| Crystal | Symmetry | Case | Theory | Result |
|---|---|---|---|---|
| SnGeSi2O8 | No. 150 | ordering with P321 symmetry, 0% of pairs unlike | MACE-MPA-0 (machine-learned potential) | relative energy E_rel (reference: P3 ordering) 9.410 meV per atom |
| Hf3Ti2Ga3 | No. 193 | (0001) biaxial strain, ε = +0.8% | DFT-PBEsol | magnetic moment 0.07 μB per atom |